Formula, Case, Theory, Remark, Result
bilayer of GaSe-type GaInS2 (S-In-Ga-S from the bottom) on SnSe2 midway between AbC AbbA and AbC BccB stacking, "stacking written from the bottom layer up, anion sites capitalized, lattice mismatch fully accommodated by strain", r²SCAN+rVV10, not checked against measurements, "energy relative to AbC AbbA stacking 15.04 meV per unit cell; d_int (distance between the layers' facing atomic planes) 3.248 angstrom; out-of-plane potential difference (top minus bottom, in vacuum) 327.9 mV"
gaseous RhCp, name: (cyclopentadienyl)rhodium, G0W0@ωB97X-D3(BJ)//ωB97X-D3(BJ), not checked against measurements, "vertical ionization energy from occupied level 13 (counted from the HOMO, degenerate levels as one) 17.8 eV; vertical ionization energy from occupied level 14 (counted from the HOMO, degenerate levels as one) 22.3 eV; vertical ionization energy from occupied level 15 (counted from the HOMO, degenerate levels as one) 26.7 eV"
gaseous SnCp2, name: bis(cyclopentadienyl)tin, binary-encounter-Bethe (BEB) theory on G0W0 levels//ωB97X-D3(BJ), not checked against measurements, total ionisation cross section σ_ion for 8 eV electrons 0.0206 Å²; total ionisation cross section σ_ion for 10 eV electrons 1.44 Å²; total ionisation cross section σ_ion for 12 eV electrons 3.50 Å²; total ionisation cross section σ_ion for 15 eV electrons 7.18 Å²; total ionisation cross section σ_ion for 20 eV electrons 13.6 Å²; total ionisation cross section σ_ion for 30 eV electrons 22.5 Å²
cleavage of the Ge–O bond by aqueous HF2⁻ in the Ge(SiH3)3-OH cluster model of SiGe, "1 M etchant, 3 more waters treated explicitly, associative channel", PBE0-D3(BJ)/SMD//B3LYP-D4, this method missed its lab check; the change with temperature is unreliable, "log₁₀(k_TST/s⁻¹) per bond (80 °C, [etchant] = 1 M) 3.8"